First-principles data

- B1 CsI, (110)-oriented surface, t_film = 10.8 Å: PBE+D3(BJ) electron affinity 1.6 eV [lab value: CsI (Pm-3m): electron affinity = 0.1 eV]